With r2SCAN+rVV10, we obtain for Cu$_5$(NH$_3$)$_4$(CN)$_6$ (space group P2$_1$/c) a mean Cu Bader volume of 13.7 Å3, a mean C Bader volume of 11.8 Å3, a mean N Bader volume of 16.2 Å3 and a mean H Bader volume of 3.5 Å3.

Calculations on PbHgCa (space group P6$_3$/mmc) with r2SCAN meta-GGA yield a mean Ca Bader volume of 16.2 Å3, a mean Hg Bader volume of 32.3 Å3 and a mean Pb Bader volume of 36.9 Å3.

With r2SCAN meta-GGA, we obtain for AgIrBaGe (space group P4/nmm) a mean Ba Bader volume of 28.1 Å3, a mean Ir Bader volume of 21.0 Å3, a mean Ag Bader volume of 29.1 Å3 and a mean Ge Bader volume of 21.4 Å3.

Calculations on CaCu8Sn3 (space group P3m1) with r2SCAN meta-GGA yield a mean Ca Bader volume of 12.2 Å3, a mean Cu Bader volume of 13.8 Å3 and a mean Sn Bader volume of 21.0 Å3.

Calculations on Ca3Au3Ga (space group C2/m) with r2SCAN meta-GGA yield a mean Ca Bader volume of 14.8 Å3, a mean Au Bader volume of 34.5 Å3 and a mean Ga Bader volume of 19.7 Å3.

With r2SCAN meta-GGA, we obtain for Zn$_2$PdMg$_3$Y$_3$ (space group P-62m) a mean Y Bader volume of 18.6 Å3, a mean Mg Bader volume of 8.9 Å3, a mean Pd Bader volume of 44.3 Å3 and a mean Zn Bader volume of 37.6 Å3.

With r2SCAN meta-GGA, we obtain for La2Mg3Zn2 (space group C2/m) a mean La Bader volume of 27.7 Å3, a mean Mg Bader volume of 17.8 Å3 and a mean Zn Bader volume of 34.5 Å3.

Calculations on NiS$_2$O$_8$ (space group R3) with r2SCAN+U yield a mean Ni Bader volume of 8.6 Å3, a mean S Bader volume of 3.6 Å3 and a mean O Bader volume of 16.2 Å3.

Calculations on ThGa$_2$Br$_6$ (space group Pnnm) with r2SCAN+rVV10 yield a mean Ga Bader volume of 23.8 Å3, a mean Th Bader volume of 21.5 Å3 and a mean Br Bader volume of 40.5 Å3.

With r2SCAN+rVV10, we obtain for KAg2IrBr8 (space group P-1) a mean K Bader volume of 20.5 Å3, a mean Ag Bader volume of 19.4 Å3, a mean Ir Bader volume of 16.1 Å3 and a mean Br Bader volume of 32.2 Å3.

With r2SCAN meta-GGA, we obtain for Na$_2$LiP$_3$O$_9$·4H$_2$O (space group P-1) a mean Na Bader volume of 8.7 Å3, a mean Li Bader volume of 3.0 Å3, a mean H Bader volume of 1.9 Å3, a mean P Bader volume of 2.9 Å3 and a mean O Bader volume of 18.0 Å3.

With r2SCAN+rVV10, we obtain for BeMgTe$_2$ (space group I-42d) a mean Mg Bader volume of 7.5 Å3, a mean Be Bader volume of 3.1 Å3 and a mean Te Bader volume of 49.5 Å3.

With r2SCAN meta-GGA, we obtain for GaAu$_2$BaGe (space group P4/nmm) a mean Ba Bader volume of 25.2 Å3, a mean Au Bader volume of 25.8 Å3, a mean Ga Bader volume of 17.3 Å3 and a mean Ge Bader volume of 19.4 Å3.

With r2SCAN meta-GGA, we obtain for melilite-type Be$_2$Dy$_2$GeO$_7$ a mean Dy Bader volume of 13.3 Å3, a mean Be Bader volume of 1.3 Å3, a mean Ge Bader volume of 7.0 Å3 and a mean O Bader volume of 13.4 Å3.

Calculations on Zn$_4$ScCa (space group F-43m) with r2SCAN meta-GGA yield a mean Ca Bader volume of 13.5 Å3, a mean Sc Bader volume of 13.7 Å3 and a mean Zn Bader volume of 20.0 Å3.

Calculations on FeMn$_3$Sc$_2$ (space group Cmcm) with r2SCAN meta-GGA yield a mean Sc Bader volume of 11.8 Å3, a mean Mn Bader volume of 17.8 Å3 and a mean Fe Bader volume of 18.7 Å3.